Computed values

| Formula | Symmetry | Case | Theory | Remark | Substitution energy E_sub [eV] |
|---|---|---|---|---|---|
| tetragonal ScIr2In | P4/mmm | substitutional palladium on the iridium site (Pd_Ir), 1 of 16 replaced | SOGGA11 | doubtful: it includes the strain energy of another functional's geometry | -0.41 |